Computed values

With r2SCAN, we obtain for calcite-type GaBO3 in R-3c a density-of-states mass of the electrons of 0.66 mₑ, a density-of-states mass of the holes of 9.99 mₑ, an electrons' least distance to the next band, among the states near their edge of 2.19 eV, an electron mass in the lightest direction of 0.45 mₑ, an electron mass in the heaviest direction of 1.49 mₑ and a distance from the electrons' edge to the other spin's of 0.00 eV. With r2SCAN, we obtain for tetradymite Bi2Te2S a density-of-states mass of the electrons of 0.12 mₑ, a density-of-states mass of the holes of 0.15 mₑ, a mean hole mass in r2SCAN of 0.17 mₑ, an electrons' least distance to the next band, among the states near their edge of 0.63 eV, an electron mass in the lightest direction of 0.11 mₑ and an electron mass in the heaviest direction of 0.19 mₑ. Calculations on Tl2ZrO3 in P21/m with r2SCAN yield a density-of-states mass of the electrons of 0.80 mₑ, a density-of-states mass of the holes of 3.64 mₑ, a mean hole mass in r2SCAN of 1.00 mₑ, an electrons' least distance to the next band, among the states near their edge of 0.00 eV, an electron mass in the lightest direction of 0.15 mₑ and an electron mass in the heaviest direction of 1.32 mₑ. With r2SCAN, without spin-orbit coupling, at 300 K, we obtain for monoclinic Sn11CdBa4O16 in Pm, #6 a density-of-states mass of the electrons of 2.78 mₑ and a density-of-states mass of the holes of 1.30 mₑ. Calculations on Ca2PN3 in Cmce with a calculation of effective masses (r2SCAN on HSE06's structure, without spin-orbit coupling) yield a density-of-states mass of the electrons of 0.68 mₑ, a density-of-states mass of the holes of 2.49 mₑ, a mean hole mass of 0.88 mₑ, an electrons' least distance to the next band, among the states near their edge of 0.07 eV, an electron mass in the lightest direction of 0.42 mₑ and an electron mass in the heaviest direction of 1.11 mₑ. With r2SCAN+rVV10, we obtain for hexagonal RbCdNO3Cl2 in P6_3/mmc, #194 a density-of-states mass of the electrons of 2.00 mₑ, a density-of-states mass of the holes of 14.63 mₑ, an electrons' least distance to the next band, among the states near their edge of 0.00 eV, an electron mass in the lightest direction of 1.55 mₑ, an electron mass in the heaviest direction of 4.42 mₑ and a distance from the electrons' edge to the other spin's of 0.00 eV. Calculations on KY2CuS4 in Cmcm with r2SCAN+rVV10, without spin-orbit coupling, at 300 K yield a density-of-states mass of the electrons of 0.97 mₑ and a density-of-states mass of the holes of 1.27 mₑ. With r2SCAN, we obtain for ilmenite-type ZnGeO3 in R-3, #148 a density-of-states mass of the electrons of 0.25 mₑ, a density-of-states mass of the holes of 10.38 mₑ, an electrons' least distance to the next band, among the states near their edge of 3.65 eV, an electron mass in the lightest direction of 0.25 mₑ, an electron mass in the heaviest direction of 0.26 mₑ and a distance from the electrons' edge to the other spin's of 0.00 eV. With r2SCAN+rVV10, we obtain for A-site-ordered perovskite Cr4Cu3YO12 a density-of-states mass of the electrons of 2.67 mₑ, a density-of-states mass of the holes of 4.92 mₑ, an electrons' least distance to the next band, among the states near their edge of 0.00 eV, an electron mass in the lightest direction of 1.42 mₑ, an electron mass in the heaviest direction of 1.42 mₑ and a distance from the electrons' edge to the other spin's of 0.00 eV. Calculations on KAlMo2O8 in P-3m1 with r2SCAN+rVV10 yield a density-of-states mass of the electrons of 14.32 mₑ, a density-of-states mass of the holes of 5.06 mₑ, an electrons' least distance to the next band, among the states near their edge of 0.00 eV, an electron mass in the lightest direction of 5.23 mₑ, an electron mass in the heaviest direction of 11.2 mₑ and a distance from the electrons' edge to the other spin's of 0.00 eV. Calculations on cubic BiAgRb2F6 in Fm-3m, #225 with r2SCAN yield a density-of-states mass of the electrons of 1.97 mₑ, a density-of-states mass of the holes of 2.26 mₑ, a mean hole mass in r2SCAN of 0.93 mₑ, an electrons' least distance to the next band, among the states near their edge of 1.49 eV, an electron mass in the lightest direction of 0.76 mₑ and an electron mass in the heaviest direction of 0.76 mₑ. With r2SCAN, we obtain for BaHfN2 in P4/nmm a density-of-states mass of the electrons of 1.00 mₑ, a density-of-states mass of the holes of 2.96 mₑ, an electrons' least distance to the next band, among the states near their edge of 0.10 eV, an electron mass in the lightest direction of 0.22 mₑ, a distance from the electrons' edge to the other spin's of 0.00 eV and an electrons' distance to the next band at their edge of 0.14 eV. Calculations on orthorhombic Nb2BaCs2O7 in Fmm2, #42 with r2SCAN, without spin-orbit coupling, at 300 K yield a density-of-states mass of the electrons of 1.91 mₑ and a density-of-states mass of the holes of 5.74 mₑ. With r2SCAN+rVV10, we obtain for Al2ZnO4 spinel in Fd-3m, #227 a density-of-states mass of the electrons of 0.37 mₑ, a density-of-states mass of the holes of 7.79 mₑ, an electrons' least distance to the next band, among the states near their edge of 3.32 eV, an electron mass in the lightest direction of 0.38 mₑ, an electron mass in the heaviest direction of 0.38 mₑ and a distance from the electrons' edge to the other spin's of 0.00 eV. Calculations on alpha-NaFeO2-type HfSrN2 with r2SCAN yield a density-of-states mass of the electrons of 0.77 mₑ, a density-of-states mass of the holes of 0.94 mₑ, an electrons' least distance to the next band, among the states near their edge of 4.58 eV, an electron mass in the lightest direction of 0.28 mₑ, an electron mass in the heaviest direction of 0.30 mₑ and a distance from the electrons' edge to the other spin's of 0.00 eV. Calculations on clinopyroxene MgGeO3 in C2/c, #15 with r2SCAN yield a density-of-states mass of the electrons of 0.38 mₑ, a density-of-states mass of the holes of 3.18 mₑ, an electrons' least distance to the next band, among the states near their edge of 2.11 eV, an electron mass in the lightest direction of 0.37 mₑ, an electron mass in the heaviest direction of 0.41 mₑ and a distance from the electrons' edge to the other spin's of 0.00 eV. Calculations on cubic In4SiS4 in Pa-3, #205 with r2SCAN yield a density-of-states mass of the electrons of 0.19 mₑ, a density-of-states mass of the holes of 2.75 mₑ, an electrons' least distance to the next band, among the states near their edge of 0.67 eV, an electron mass in the lightest direction of 0.20 mₑ, an electron mass in the heaviest direction of 0.20 mₑ and a distance from the electrons' edge to the other spin's of 0.00 eV. Calculations on α-Ga4GeO8 with r2SCAN+rVV10 yield a density-of-states mass of the electrons of 0.29 mₑ, a density-of-states mass of the holes of 7.04 mₑ, an electrons' least distance to the next band, among the states near their edge of 2.68 eV, an electron mass in the lightest direction of 0.27 mₑ, an electron mass in the heaviest direction of 0.32 mₑ and a distance from the electrons' edge to the other spin's of 0.00 eV. Calculations on melilite-type ZnBa2Ge2O7 with r2SCAN+rVV10 yield a density-of-states mass of the electrons of 0.39 mₑ, a density-of-states mass of the holes of 3.98 mₑ, an electrons' least distance to the next band, among the states near their edge of 1.98 eV, an electron mass in the lightest direction of 0.38 mₑ, an electron mass in the heaviest direction of 0.44 mₑ and a distance from the electrons' edge to the other spin's of 0.00 eV. With r2SCAN+rVV10, we obtain for triclinic BiTbCaSrO6 in P-1, #2 a density-of-states mass of the electrons of 0.66 mₑ, a density-of-states mass of the holes of 5.14 mₑ, an electrons' least distance to the next band, among the states near their edge of 0.07 eV, an electron mass in the lightest direction of 0.59 mₑ, an electron mass in the heaviest direction of 0.81 mₑ and a distance from the electrons' edge to the other spin's of 0.00 eV. With r2SCAN+rVV10, we obtain for chalcopyrite AlAgTe2 a density-of-states mass of the electrons of 0.14 mₑ, a density-of-states mass of the holes of 0.60 mₑ, an electrons' least distance to the next band, among the states near their edge of 0.42 eV, an electron mass in the lightest direction of 0.14 mₑ, an electron mass in the heaviest direction of 0.15 mₑ and a distance from the electrons' edge to the other spin's of 0.00 eV. Calculations on monoclinic ordered AgAlSe0.5S1.5 in C2, #5 with r2SCAN+rVV10 yield a density-of-states mass of the electrons of 0.23 mₑ, a density-of-states mass of the holes of 4.54 mₑ, an electrons' least distance to the next band, among the states near their edge of 0.68 eV, an electron mass in the lightest direction of 0.22 mₑ, an electron mass in the heaviest direction of 0.24 mₑ and a distance from the electrons' edge to the other spin's of 0.00 eV. With r2SCAN, we obtain for CdZn2O3 in Cc a density-of-states mass of the electrons of 0.13 mₑ, a density-of-states mass of the holes of 2.93 mₑ, an electrons' least distance to the next band, among the states near their edge of 4.54 eV, an electron mass in the lightest direction of 0.13 mₑ, an electron mass in the heaviest direction of 0.14 mₑ and a distance from the electrons' edge to the other spin's of 0.00 eV. With r2SCAN, without spin-orbit coupling, at 300 K, we obtain for trigonal Mg2SrAs2 in P-3m1, #164 a density-of-states mass of the electrons of 1.41 mₑ and a density-of-states mass of the holes of 1.55 mₑ. With r2SCAN+rVV10, we obtain for rhombohedral ScBi3S6 in R-3, #148 a density-of-states mass of the electrons of 0.85 mₑ, a density-of-states mass of the holes of 5.04 mₑ, an electrons' least distance to the next band, among the states near their edge of 0.26 eV, an electron mass in the lightest direction of 0.54 mₑ, an electron mass in the heaviest direction of 0.63 mₑ and a distance from the electrons' edge to the other spin's of 0.00 eV. With r2SCAN+rVV10, without spin-orbit coupling, at 300 K, we obtain for alpha-Li3BN2 a density-of-states mass of the electrons of 1.74 mₑ and a density-of-states mass of the holes of 5.33 mₑ. Calculations on monoclinic HfTeO5 in P2_1/c, #14 with r2SCAN yield a density-of-states mass of the electrons of 1.01 mₑ, a density-of-states mass of the holes of 5.10 mₑ, an electrons' least distance to the next band, among the states near their edge of 0.00 eV, an electron mass in the lightest direction of 0.57 mₑ, an electron mass in the heaviest direction of 4.12 mₑ and a distance from the electrons' edge to the other spin's of 0.00 eV. With r2SCAN+rVV10, without spin-orbit coupling, at 300 K, we obtain for tetragonal InZn2AgTe4 in I-42m, #121 a density-of-states mass of the electrons of 0.10 mₑ and a density-of-states mass of the holes of 1.08 mₑ. With r2SCAN, we obtain for trigonal Ho2O2Se in P-3m1, #164 a density-of-states mass of the electrons of 1.00 mₑ, a density-of-states mass of the holes of 1.97 mₑ, an electrons' least distance to the next band, among the states near their edge of 2.29 eV, an electron mass in the lightest direction of 0.58 mₑ, an electron mass in the heaviest direction of 0.78 mₑ and a distance from the electrons' edge to the other spin's of 0.00 eV. Calculations on orthorhombic Ga2Sr2O5 in Ima2, #46 with r2SCAN+rVV10 yield a density-of-states mass of the electrons of 0.28 mₑ, a density-of-states mass of the holes of 3.70 mₑ, an electrons' least distance to the next band, among the states near their edge of 2.76 eV, an electron mass in the lightest direction of 0.27 mₑ, an electron mass in the heaviest direction of 0.31 mₑ and a distance from the electrons' edge to the other spin's of 0.00 eV. With r2SCAN+rVV10, we obtain for tetragonal Al2Ca3O6 in I4/mmm, #139 a density-of-states mass of the electrons of 1.09 mₑ, a density-of-states mass of the holes of 2.16 mₑ, an electrons' least distance to the next band, among the states near their edge of 1.03 eV, an electron mass in the lightest direction of 0.71 mₑ, an electron mass in the heaviest direction of 2.27 mₑ and a distance from the electrons' edge to the other spin's of 0.00 eV. With r2SCAN+rVV10, without spin-orbit coupling, at 300 K, we obtain for monoclinic Sc3BiS6 in P2_1/m, #11 a density-of-states mass of the electrons of 1.77 mₑ and a density-of-states mass of the holes of 1.46 mₑ.